r2SCAN+rVV10 run on CsTh2As3 (space group P-3m1), elements: metals finished: minimum site-exchange energy of two unlike atoms = 4.47 eV
r2SCAN+rVV10 run on BeAu2O3(OH)F (space group P21/m) finished: mean atomic volume = 12.1 Å3/atom
r2SCAN+rVV10 run on LiSbSeS (space group Pnma) finished: K_0 = 31 GPa
DFT-r2SCAN run on CuAlF4 (space group P21/c) finished: density = 3.71 g/cm^3, E_hull (compound itself excluded from the hull) = 125 meV/atom, cohesive energy = 4.75 eV per atom
DFT-r2SCAN run on Sc6(CN2)3N4 (space group R-3m) finished: net magnetic moment μ = 0.00 Bohr magnetons per atom
DFT-r2SCAN run on PtGe2 (space group Cmce) finished: density = 10.78 g/cm^3, E_hull (compound itself excluded from the hull) = 103 meV/atom, cohesive energy = 4.71 eV per atom, density of states at the Fermi level = 0.30 per eV per atom
BEEF-vdW run on Sc3Zr2N (space group P63/mmc), compare: mixture finished: BEEF-vdW formation energy = -0.592 eV per atom, formation energy uncertainty from the BEEF-vdW ensemble = 0.091 eV per atom, ensemble spread of the energy of decomposition into competing phases = 18 meV/atom, fraction of ensemble samples in which its formation from the competing phases is energetically favourable = 0.00 %
DFT-r2SCAN run on Au5Ir3Te6 (space group Cmcm) finished: E_form = -0.08 eV per atom
the RPA on formation and cohesion (on r2SCAN's orbitals) run on AlB2-type NbB2 finished: compound formation energy from RPA total energies = -0.74 eV per atom, cohesive energy E_coh from ACFDT-RPA = 6.79 eV per atom [measured: formation enthalpy = -251.2 kJ/mol (298 K), cohesive energy = 480.3 kcal/mol, or 6.943 eV per atom (derived from formation enthalpy at 298 K)]
r2SCAN+U run on AlTiO3 (space group P-1) finished: modulus of elasticity in shear = 111 GPa, elastic modulus (E) = 286 GPa
DFT-r2SCAN run on Gd4Cr4SiO20 (space group I41/amd) finished: K_0 = 101 GPa
DFT-HSE06 run on Ca4Cd3ZnHf8O24 (space group P-1) finished: computed electronic band gap = 5.31 eV
GW (G0W0@r2SCAN) run on anatase TiO2, start: r²SCAN finished: computed electronic band gap = 3.73 eV [measured: band gap = 3.2 eV (anatase, bulk value)]
the study of doping limits (r2SCAN+rVV10, against HSE06's band edges) run on Cs2LiSbBr6 (space group Fm-3m) finished: n-type doping limit below the CBM = 1.81 eV
DFT-HSE06 run on Cs4NiPtAs4 (space group C2/m) finished: E_form = -0.57 eV per atom
DFT-r2SCAN run on Li2BeSiSe4 (space group I-4) finished: net magnetic moment μ = 0.00 Bohr magnetons per atom
DFT-r2SCAN run on V10Re3Fe3Sb2 (space group Pmm2) finished: E_form = -0.22 eV per atom
DFT-r2SCAN run on TiIrP (space group F-43m), (331) surface plane (remark: may be polar) finished: E_surf = 2.08 J/m²
r2SCAN+rVV10 run on MgSnN2 (space group R-3m) finished: mean atomic volume = 11.1 Å3/atom
an estimate of Ce³⁺'s light (r2SCAN+U ΔSCF and a learned potential's force constants) run on BaLuGaO4 (space group Pnma) finished: estimated Stokes shift for trivalent cerium = 0.54 eV, estimated spectral width of each of the two luminescence bands of trivalent cerium at 300 K = 310 meV
r2SCAN+rVV10 run on Li7O2F3 (space group I4/mmm) finished: density = 1.98 g/cm^3, E_hull (compound itself excluded from the hull) = 211 meV/atom, cohesive energy = 4.03 eV per atom
DFT-HSE06 run on AgAuInGaO4 (space group P2/m) finished: computed electronic band gap = 1.43 eV
DFT-r2SCAN run on Hf4MoGe3 (space group I4/mcm), (211) surface plane finished: work function = 3.49 eV
DFT-r2SCAN run on RbLi3(O2)2 (space group C2/m) finished: mean atomic volume = 15.6 Å3/atom
r2SCAN0 run on BaBeH2F2 (space group Pnma) finished: E_form = -2.27 eV per atom
DFT-HSE06 run on perovskite YTiO3 (space group Pnma) finished: computed electronic band gap = 2.09 eV [measured: band gap = 1.0 eV (Mott gap, approximate)]
DFT-r2SCAN run on La3ZnO6 (space group Cmc21) finished: K_0 = 110 GPa
DFT-r2SCAN run on BeSnAs2 (space group Pna21) finished: K_0 = 68 GPa
DFT-r2SCAN run on Zr3Ti6SbO20 (space group P1), neutral Ti-site vacancy (V_Ti), Ti-rich finished: formation enthalpy = 7.46 eV
DFT-r2SCAN run on Sc2CoGe6 (space group Cmce) finished: density = 6.20 g/cm^3, E_hull (compound itself excluded from the hull) = 0 meV/atom, cohesive energy = 4.44 eV per atom, density of states at the Fermi level = 0.39 per eV per atom
r2SCAN+rVV10 run on K2PbSnI2Cl4 (space group P21/c), (11-1) surface (remark: perhaps lowered by a distortion) finished: E_surf = 0.24 J/m²
r2SCAN+rVV10 run on TlAgMg3Te5 (space group P1), (102) surface plane finished: E_surf = 0.42 J/m²